DFT results

ωB97M-V/SMD//B3LYP-D4 with no outer waters predicts that La(C6H5O7)(OH)(H2O)5⁻ (aq) (square antiprismatic, singlet, ligand bound by 2 carboxyl O, protonated at alcohol O; ligand, in any protonation state: citrate) has a WBI(La–O_carboxyl) of 0.31, a La–OH Wiberg bond index of 0.51, a smallest Wiberg bond order among the La–OH2 bonds of 0.18 and a maximum La–OH₂ Wiberg bond index of 0.27. HSE06 gives a P-on-Si substitution adjacent to a vanadium-on-Si substitution in 4H-SiC (4H polytype, charge +1, spin 1/2, on the quasi-cubic site of Si and the quasi-cubic site of Si, about C1 symmetry, nucleus: C with 3 Si at 1.87 to 1.88 Å and 1 V at 1.98 Å, 1.98 Å from the atom with the most spin) a carbon-13 contact hyperfine coupling of -20.0 MHz, a ¹³C anisotropic hyperfine parameter b (A∥ = a + 2b) of 0.97 MHz, a spin density integrated over the atom's Voronoi cell of -0.013 electrons, a s-orbital spin population in the atom's PAW sphere of -0.003 electrons and a site-projected net spin of p character (PAW sphere) of -0.018 electrons. transition-state theory on RPBE//r²SCAN+rVV10 predicts that the reaction H* + H* → H2(g) (recombinative desorption) at a threefold atom at the trench's edge and the dimer atom that it bears (In-H and As-H) on otherwise clean InAs(001)-β2(2×4) (2.96 nm² cell) (remark: r2SCAN+rVV10 missed its lab check on barriers) has a log₁₀ of the first-order rate constant for barrier crossing at 400 °C, in s⁻¹ of 3.6, a log₁₀ of the first-order rate constant for barrier crossing at 550 °C, in s⁻¹ of 5.4 and a log₁₀ of the first-order rate constant for barrier crossing at 700 °C, in s⁻¹ of 6.6. r²SCAN+rVV10 predicts that the reaction GaCH3(g) + H* → GaH(CH3)* (insertion in a surface bond) at a surface Ge atom on H/Ge(111) (1.25 nm² surface cell) (remark: not checked against measurements) has an adsorption energy of the reactant before it reacts (negative values mean binding) of -0.32 eV and a reaction energy ΔE, separated reactants → product of -1.52 eV. ωB97X-D3(BJ) predicts that the gas-phase protolysis Ti(N(CH3)2)3Cp + N2H4 → Ti(N(CH3)2)2(NH2NH)Cp + HN(CH3)2 has a change in entropy from reactants to products at 298 K and 1 bar of -13.8 J/(mol K) and a change in zero-point energy on reaction of 2.8 kJ mol⁻¹. HSE06 predicts that C on O's site next to Si on Hf's site in HfZrO4 (Pc) (polar orthorhombic phase, Hf and Zr in alternate (001) planes, charge +1, spin 1/2, on the O site with 2 Hf and 1 Zr at a mean 2.11 Å, about C1 symmetry, nucleus: O with 2 Zr at 2.02 to 2.16 Å and 1 Hf at 2.08 Å, 2.78 Å from the atom with the most spin) has a ¹⁷O principal hyperfine coupling constant (smallest in magnitude) of -5.19 MHz, a principal component of A(¹⁷O) with the second-largest magnitude of -5.39 MHz, a largest-magnitude principal value of the ¹⁷O hyperfine tensor of -16.1 MHz and a core-polarization contribution to the ¹⁷O isotropic hyperfine coupling constant of 2.77 MHz. r2SCAN predicts that the substitutional-interstitial Cu-C pair (Cu on the Ru site) in Ru (P6_3/mmc) (separated by 1.96 Å, 4 host atoms adjacent to both, 5 Ru around C, 96-site supercell) has a d_min(C-Ru) of 1.99 angstrom. r²SCAN ΔSCF on r²SCAN+rVV10 geometries gives a surface O atom (bonded to 2 Hf, and to Al of the adsorbate; 0.1 Å below the adsorbate-free surface's top heavy atom) beside intact adsorbed AlMe2(OiPr) on bare monoclinic HfO2(001) (coverage 0.95 per nm²) (remark: its lab check passed, but had no case like this; the surface is metastable, as it has a lower form; at best metastable, as a reacted form is lower; a bond of the surface opens) an O 1s binding energy (referenced to the vacuum level of the adsorbate-free surface, calibrated to one measured line) of 536.11 eV, an O 1s CLS relative to the substrate component of 0.06 eV, an O 1s core-level shift excluding final-state screening, relative to the same line of the substrate of -0.31 eV and a final-state (screening) contribution to the O 1s binding energy shift from the substrate line of 0.37 eV. HSE06 gives a substitutional O on the site of a threefold N with three Ga neighbours, near an interface of Si3N4 on polar GaN (depth 1.1 Å in the GaN, N-polar (000-1) face against Si3N4, interface 2) (remark: one site in one model; a metastable level; the carrier is trapped on other atoms nearby; this method missed its lab check) a +1/0 CTL relative to the GaN VBM of 0.74 eV. r²SCAN with half a core hole predicts that an O atom (of a hydroxyl; neighbours Ga at 1.89 Å (which has 4 O), In at 2.17 Å (5 O); H at 0.977 Å; 0.98 Å from the defect) at interstitial H (charge +1; as a hydroxyl; nearest metals Ga at 2.5 Å, Ga at 2.7 Å, In at 2.8 Å, Ga at 3.3 Å and Ga at 3.9 Å) in InGaZnO4 in a low-density amorphous state at 4.75 g/cm³ (1 eV smearing, energy calibration from the experimental ZnO peak position) (remark: not checked against measurements; a learned potential made the glass; includes a lasting rearrangement of the glass) has a cross section at the 1st of 2 maxima in the O K-edge NEXAFS spectrum of 1.23 Mb and an absolute height of the 2nd of 2 peaks in the oxygen K-edge absorption spectrum of 0.52 Mb. LC-ωPBE-D3(BJ)/SMD//B3LYP-D4 gives the aqueous cleavage of the Si-Si bond of SiH-Si at a corner of a ten-atom cage cut from silicon and capped with H, as on a (111) face (a cluster model of silicon) by acid hydrolysis with H3O⁺ (3 additional explicit water molecules, 1 M etchant, direct pathway without adduct formation) (remark: this method missed its lab check; probably too high, as the hydronium must stay beside the bond) a Gibbs free energy barrier at 25 °C (largest rise from the reactants or any preceding minimum) of 205.1 kJ mol⁻¹ and a log10 of the pseudo-first-order Eyring rate constant per bond in s⁻¹ at 25 °C and 1 mol/L etchant of -23.1. r²SCAN molecular dynamics predicts that one impact of a neutral 50 eV Ar atom on p(2×2) buckled-dimer model of the bare Si0.5Ge0.5(100) surface (incident 75° off normal, on a line 1.37 Å from Ge 1.4 Å below the top and 1.78 Å from Si 0.9 Å below the top, slab at 0 K, depth measured down from the highest host atom, negative above it) (remark: one trajectory, not a mean) has a projectile–nearest-atom separation at 201.9 fs of 4.16 angstrom. r²SCAN+rVV10 + harmonic transition-state theory on rescaled rev-vdW-DF2 geometries and vibrations gives inward diffusion of O at the Si-terminated C49-TiSi2(021) surface (axes a < c < b, the most weakly bound atom of an adsorbed layer of 4.9 O atoms/nm² (4 per cell), with the others left on the surface, from its most stable site on the surface to that up to 2.37 Å deep) (remark: not checked against measurements; the real surface would probably be partly covered by its own adatoms) a log10 of the rate coefficient in 1/s at 200 °C of -12.0, a log10 of the rate coefficient in 1/s at 300 °C of -7.6 and a log10 of the rate coefficient in 1/s at 400 °C of -4.5. DD-RSH-CAM predicts that the point defect Pd_{i} in HfSiO4 (I4_1/amd) (remark: a lower state may be missing; this method missed its lab check on levels) has a zero-phonon line (ZPL) for hole capture at q = 0 of 4.89 eV, a relaxation energy for hole capture in charge state 0 of 1.33 eV, a mean energy of the phonons coupled to hole capture by a centre of charge 0 of 72 meV, a lower-bound estimate of the Huang–Rhys parameter S for hole trapping in charge state 0 of 18.6, a classical hole capture barrier (q = 0) of 2.39 eV and an emission peak energy for radiative hole capture in charge state 0 of 3.56 eV. r²SCAN+rVV10 gives the reaction TiCl4 → TiCl3* + Cl* (dissociative adsorption) on bare InP(110) (1.47 nm² cell) (remark: not checked against measurements) an adsorption energy of the reactant before it reacts (negative values mean binding) of -1.24 eV and a reaction energy ΔE, separated reactants → product of -1.29 eV. RPBE//r²SCAN+rVV10 gives initially bare NbN(100), after adsorbing 10.3 H per nm² (0.78 nm² cell) (remark: a rebuilt layer, which a real surface needn't reach) a work function of 3.98 eV and a ΔWF vs. unmodified surface of 0.98 eV. HISS gives the point defect Au_{Ti} in rutile TiO2 (total magnetic moment 0 μB for q = -1 and 1 μB for q = -2) (remark: depends on the cell's size; a lower state was found; from an extrapolated curve; such barriers missed their lab check, and real ones can be far lower) a classical electron capture barrier at charge -1 from the configuration coordinate diagram of 0.00 eV. r2SCAN predicts that an In atom (neighbours O at 2.07, 2.08, 2.10, 2.13 and 2.23 Å; nearest metal Zn at 3.05 Å; 2.74 Å from the defect) at interstitial H (charge +1; as a hydroxyl; nearest metals In at 2.6 Å, Ga at 2.7 Å, In at 2.7 Å, In at 2.9 Å and In at 3.0 Å) in amorphous multicomponent oxide with In, Ga and Zn cations in a mole ratio of 3:1:1 (remark: such values missed their lab check, which had only other elements; a learned potential made the glass) has a C_Q(¹¹⁵In) of -231 MHz and an asymmetry parameter η of the electric field gradient tensor of 0.66. r²SCAN + one-dimensional multiphonon theory with HSE06 coupling gives the point defect Ti_{Zn} in zinc-blende ZnS (F-43m) (total magnetic moment 1 μB for q = +1 and 2 μB for q = 0) (remark: other routes probably dominate; such values missed their lab check badly, and real capture can be far faster) a direct NMP electron capture cross section, 300 K, charge state +1 of 8.5e-22 cm². r²SCAN+rVV10 gives the etch reaction ScF3(s) + 3 Htfac(g) → Sc(tfac)3(g) + 3 HF(g) (tfac = trifluoroacetylacetonate) of ScF3 (bulk) (Pm-3m) an energy of the overall reaction per atom removed of 2.33 eV. ωB97X-D3(BJ) predicts that gaseous YCl2(OSiMe3) (name: dichloro(trimethylsiloxo)yttrium) has a Hirshfeld charge q(Y) of 0.93 e, a Hirshfeld atomic charge of each Cl of -0.32 e and a Hirshfeld q(OSiMe3) of -0.28 e. RPBE//rev-vdW-DF2 gives Ta(CH3)3Cl2 on TaSi2(10-12) with Si termination and an H precoverage of 13.8 per nm² (surface cell area 1.53 nm²) (remark: the same calculation in rev-vdW-DF2 missed its lab check on clean surfaces) a chemisorption or physisorption energy (negative if bound) of 0.37 eV. HSE06 predicts that polar o-ZrO2 co-doped on the cation sublattice with Zn (6.25%) and Mo (6.25%) (fully relaxed Zr28Zn2Mo2O64 supercell, one special quasi-random structure) (remark: not checked against measurements) has an a-axis length of 5.302 angstrom, a b-axis lattice constant of 5.039 angstrom and a lattice constant c of 5.078 angstrom. r2SCAN gives an O atom (bonded to 2 In and 2 Ga; to 1 In and 2 Ga without the defect; 3.10 Å from the defect) at interstitial H (charge -1; as a hydroxyl; nearest metals In at 2.1 Å, In at 2.4 Å, In at 2.4 Å, In at 2.7 Å and In at 2.8 Å) in amorphous indium-gallium oxide (2:1 In:Ga) (remark: such values missed their lab check; a learned potential made the glass; the structure isn't a minimum in HSE06; it may ionize in a larger cell; metals trap two of the electrons, and in HSE06 such forms are almost never as stable as charge +1) a NQCC C_Q for ¹⁷O of -4.59 MHz and an asymmetry parameter η of the electric field gradient tensor of 0.55.